{"formula": "elementary step CH3C(C)CHC(CH3)CH2O* + O* → CH3C(C)CHC(CH3)CHO* + OH* on Ru(0001)", "xc": "rev-vdW-DF2", "remark": "this method missed its lab check", "activation barrier from the separately adsorbed reactants [eV]": 1.76}
{"formula": "bare (110)-oriented molybdenum surface", "case": "C atom (in CH3; bonded to 3 H, and to 3 Mo of the surface; one of 2 alike) of the adsorbed product of the step AlMe2* → AlMe* + Me* (earlier: AlMe3 monomer dissociates at its bond to Me), 0.89 nm⁻² coverage", "xc": "RPBE ΔSCF on r2SCAN+rVV10 geometries", "remark": "its lab check passed, but had no case like this; the product may have lower forms", "core-level C 1s binding energy (from the Fermi level, calibrated to one measured line) [eV]": 284.23}
{"formula": "InGaZnO4", "sg": "P2/m", "case": "Al on Zn's site next to N on O's site, Ga and Zn ordered in rows, charge 0, on the O site with 2 Ga at 1.89 to 1.90 Å and 2 Zn at 1.99 to 2.34 Å", "xc": "DFT (r2SCAN)", "remark": "such values missed their lab check, which had only other elements", "initial-state Ga 2p binding-energy shift from the perfect crystal (mean over 2 atoms 2.4 Å from the defect's centre) [eV]": -0.16, "initial-state Zn 2p binding-energy shift from the perfect crystal (one atom 2.4 Å from the defect's centre) [eV]": -0.04, "initial-state Zn 2p binding-energy shift from the perfect crystal (one atom 4.1 Å from the defect's centre) [eV]": 0.13}
{"formula": "initially bare monoclinic HfO2(-111), then modified (O replaced by 2 F: 0.8 per nm²)", "case": "recoil ejection of HfF from the surface, kick along the outward normal to the group HfF as a whole with ligands that it shared with its neighbours, which has 5 Hf-O, 1 Hf-F and 1 F-Hf bonds to the surface and whose Hf lies 1.23 Å below the highest atom, 1.31 nm² cell at 0 K, one trajectory after a recoil of 19.28 eV", "xc": "r2SCAN molecular dynamics", "remark": "may be off, as the trajectory didn't conserve energy well", "kinetic energy of the HfF along the normal (at 146.69 fs) [eV]": 1.94, "kinetic energy of the HfF along the normal (at 186.24 fs) [eV]": 1.62, "kinetic energy of the HfF along the normal (at 226.66 fs) [eV]": 1.19, "kinetic energy of the HfF along the normal (at 275.3 fs) [eV]": 1.07, "kinetic energy of the HfF along the normal (at 327.47 fs) [eV]": 1.05}
{"formula": "(101) surface of α-cristobalite SiO2 with 4.9 Q³ silanols per nm²", "case": "reaction O-SiH(NMe2)2* + OH → O-Si(NMe2)2* + H2O (hydrogen abstraction by a radical; following O-H* + SiH(NMe2)3 → O-SiH(NMe2)2* + HNMe2; the grafted Si is bonded to one O of the surface), slab area 1.63 nm² per cell", "xc": "HSE06-D3(BJ)//r2SCAN+rVV10 with a CCSD(T) cluster correction", "remark": "not checked against measurements", "reaction energy (from the separated reactants to the separated products) [eV]": -1.01, "reaction energy (from the separated reactants to the adsorbed products, before desorption) [eV]": -1.18, "desorption energy of the gaseous product [eV]": 0.17}
{"formula": "breaking of the Hf-O bond by H3PO4(aq) in hafnium silicate modeled as the cluster Hf(OH)3-OSi(OH)3", "case": "3 additional explicit waters, etchant concentration 1 mol L⁻¹, via initial coordination of the entering ligand to the metal, not the lowest route located", "xc": "PBE0-D3(BJ)/SMD//B3LYP-D4", "remark": "this method missed its lab check; the metal has fewer neighbors than in many solids, so may react far more easily than its film; the metal may hold too few waters; ωB97M-V's barriers on metals are below measured ones; forms with a further bridge, which can be much lower, were left out", "Gibbs energy barrier at 25 °C (largest rise from the reactants or any minimum reached first) [kJ/mol]": 58.7}
{"formula": "W (110), bare", "case": "reaction C5HF6O2* + H2 → Hhfac + H* at a full inhibitor layer of hexafluoroacetylacetone (enol) (bound by Hhfac → C5HO2F6* + ½ H2; 2.0 per nm²), in-plane cell area 1.48 nm², pressure of the gas 10 Pa", "xc": "transition-state theory on rev-vdW-DF2//r2SCAN+rVV10", "remark": "r2SCAN+rVV10 missed its lab check on layers' densities and losses", "log10 of the reverse rate constant in s⁻¹ (250 °C)": 9.6, "Arrhenius activation energy of desorption of the gaseous product (250 °C) [eV]": 2.79, "log10 of the rate constant of desorption of the gaseous product in s⁻¹ (250 °C)": -6.9, "log10 of the reaction probability per collision (250 °C)": -26.9}
{"formula": "beta-silicon nitride", "case": "point defect Pt_Si, charge -1, spin 1/2, about C1 symmetry, nucleus: N with 3 Si at 1.74 to 1.78 Å, 3.04 Å from the atom with the most spin", "xc": "hybrid DFT (HSE06)", "isotropic ¹⁴N hyperfine coupling a [MHz]": 6.81, "axial ¹⁴N hyperfine coupling b (A∥ = a + 2b) [MHz]": 1.76, "quadrupole coupling eQVzz/h of ¹⁴N [MHz]": -2.05, "field-gradient asymmetry η": 0.21, "net spin on the atom (in its Voronoi cell) [electrons]": 0.037, "net s spin on the atom (in its PAW sphere) [electrons]": 0.003}